Task: estimate the harmonic transition-state theory on rev-vdW-DF2 result for the reaction RhCl(CO)* → Rh(CO)* + Cl* on Rh(111) (remark: this method missed its lab check on barriers).
Answer: log₁₀ of the forward rate constant k_f (s⁻¹) at 200 °C 8.1, log₁₀ of the forward rate constant k_f (s⁻¹) at 300 °C 8.9, log₁₀ of the forward rate constant k_f (s⁻¹) at 400 °C 9.4 and log10 of the reverse rate coefficient in s⁻¹ per surface site at 300 °C, for unit coverages of the reacting species 11.5

Task: estimate the PBEsol on HSE06 geometries result for the V(O)–Si(Hf) pair in monoclinic HfO2 (space group #14) (charge +1, spin 1/2, on the O site with 3 Hf at a mean 2.08 Å, about C1 symmetry, nucleus: Hf with 7 O at 2.02 to 2.36 Å, 3.46 Å from the atom with the most spin) (remark: this charge is never the stable one).
Answer: Voronoi spin population of the atom 0.005 electrons

Q: What does r2SCAN+rVV10 give for the band of the in-plane vibration of H bonded to three Ru (the lower in wavenumber of 2 such; one mode per cell) at the reacting site before the step Me* + H* → CH4 (earlier: CH4 dissociates at a bond to H) on Ru(0001) (clean) (1.0 nm² cell) (remark: such values missed their lab check in r2SCAN+rVV10)?
A: The harmonic frequency ω is 763 cm-1 and the harmonic band position after H → D exchange is 541 cm-1.

Task: estimate the DD-r2SCAN result for a Pd(Si) center in β-Si3N4 (space group #176) (net spin 2 μB at charge -2 and 1 μB at charge -3) (remark: such values missed their lab check).
Answer: free-to-bound emission linewidth at 0 K (electron capture in charge state -2) 0.41 eV and luminescence band width at 0 K for capture of a hole by the defect with charge -3 0.51 eV

Task: estimate the HSE06 on r2SCAN geometries result for an O atom (bonded to 2 Ga and 2 Zn; 3.90 Å from the defect) at interstitial H (charge -1; as a hydroxyl; nearest metals Ga at 2.2 Å, Ga at 2.4 Å, Zn at 2.4 Å, Zn at 2.6 Å and Zn at 2.7 Å) in amorphous Ga-Zn oxide (Ga:Zn = 1:1) (remark: such values missed their lab check; a learned potential made the glass; metals trap two of the electrons, and in HSE06 such forms are almost never as stable as charge +1; includes a lasting rearrangement of the glass; the sign means little, as η is near 1).
Answer: ¹⁷O QCC (C_Q) 2.74 MHz

Q: What does PBEsol (partly with r2SCAN force constants) + T-matrix and Boltzmann transport give for an Al(Mg) center in B1 MgO (charge +1, no free-carrier scattering, 1e20 defects/cm³) (remark: the same calculation in r2SCAN missed its lab check on dopants that give free carriers; the defect's scattering is probably a little low)?
A: The κ_L (300 K, boundary MFP 20 nm) is 18.6 W/m·K, the κ_L (300 K, boundary MFP 100 nm) is 30.4 W/m·K and the κ_L (300 K, boundary MFP 1000 nm) is 41.1 W/m·K.

Q: What does DFT-r2SCAN give for a dangling bond on a twofold-coordinated N atom (two Si neighbors) close to the SiO2/Si3N4 interface (6.0 Å into the amorphous Si3N4 from interface 2) (remark: one site in one model; the same calculation in HSE06 missed its lab check)?
A: The spacing of the (q/q−1) and (q+1/q) charge transition levels, U_eff = ε(q/q−1) − ε(q+1/q), at q = 0 is 1.47 eV.

Task: estimate the HSE06-D3//r2SCAN+rVV10 result for HfI4 adsorbed on Cl-terminated Si(100)-(2×1) with one Cl per dimer atom (coverage 0.85 per nm², reacted: split into HfClI3 (with Cl from the surface, unbound) and I (on Si), 1 Hf-I bond opened) (remark: not checked against measurements; other products may be lower).
Answer: reaction energy for chemisorption from the gas, with reaction at the surface (negative = exothermic) -0.89 eV